DFT results

At the PBEsol+SOC level, CrNi6Al in P4/mmm shows a magnetic moment of 0.1 μB/atom.
At the DFT (r2SCAN) level, tetragonal Ru₅Sn₂Si in I4/mmm (remark: doubtful: it relaxed to a cell whose proportions differ from the given one's by over 8%) shows a magnetic moment of 0.4 μB/atom.
At the SCAN+rVV10 level, orthorhombic Co₄Pd₃Ni in Immm shows a magnetic moment of 1.2 μB/atom.
According to rev-vdW-DF2, tetragonal bismuth iron oxide in P4mm (uniaxial strain ∥ [110]: +2.4%, transverse dimensions constant) has a magnetic moment of 0.0 μB/atom. As measured, BiFeO3 (perovskite) has a saturation moment per atom of 0.01 μB (in a saturating field, 5 K, weak ferromagnetism of canted antiferromagnet, epitaxial film, SQUID magnetometry).